[PBEsol] FeCoPtNi [No. 47]: energy of formation = -0.13 eV per atom